According to r2SCAN, Al₃AgS₅ (P1, #1) has an electronic part of the relative permittivity at the r²SCAN level of 4.99.
According to r²SCAN+rVV10, RuOF₃ (P4₂/mnm, #136) has a formation energy of -1.68 eV atom⁻¹.
According to r2SCAN, AlZn₂CuTe₄ (I-42m, #121) has a formation energy of -0.50 eV atom⁻¹.
According to r²SCAN+rVV10, Au₄Ag₂S₃ (P-3m1, #164) has a formation energy of -0.03 eV atom⁻¹.